Simulation summary

[r2SCAN meta-GGA] Mo₆Nb in R3̄, neutral Nb vacancy, Nb-rich limit, 35-atom supercell: E_form = 3.70 eV
[r2SCAN meta-GGA] MoCS in Cmc2₁: N(E) within ~0.2 eV of EF = 0.196 states/eV per atom
[rev-vdW-DF2] CaWO4 in P2/c, (010) surface, 17.3 Å film: electron affinity (EA) = 3.45 eV
[DFT (PBEsol)] Nb₂ZrMgO₈ in C2, neutral O vacancy (site 2 of 4), 24-atom simulation cell: calculated maximum gap around the Fermi energy = 2.170 eV, calculated energy gap between occupied and unoccupied states = 0.793 eV
[rVV10] HfSe₃ in P2₁/m, Re replacing Se (site 1 of 3), on 1 of 24 sublattice sites: ΔE_sub = 2.31 eV
[HISS] Ba9Ga4 in I4/m, (110) surface, 9.4 Å film (remark: doubtful: it includes the strain energy of another functional's geometry): E_surf = 0.48 J/m2
[r2SCAN meta-GGA] Ca₃N₂ in C2/m: a = 14.87 Å, unit-cell parameter b = 3.777 Å, c-axis length = 9.299 Å, density = 2.876 g/cm^3, nearest-neighbor distance averaged over all atoms = 2.380 Å, lattice parameter β (conventional cell) = 100.5 degrees [lab value: Ca3N2 (γ): density = 2.63 g/cm³ (X-ray)]
[HSE06 hybrid DFT] AlGaAu₂Ca in P4/nmm: calculated band gap = 0.00 eV